Compound, Symmetry, System, Method, Vertical position with respect to the bulk-terminated step edge (positive upward) [Å], Lateral offset from the unrelaxed step edge toward the lower terrace [Å], Minimum B-Cu distance [Å]
Cu (copper), Fm-3m, "atomic B_ads on the (111) face, B at the square-microfacet, close-packed A step of an unreconstructed (557) surface (terraces 12.4 Å wide), hcp hollow, one B per 7.6 Å of step edge, with 1 Cu neighbours on the terrace and 2 at the step edge", GGA-PBEsol, 1.02, -0.81, 1.89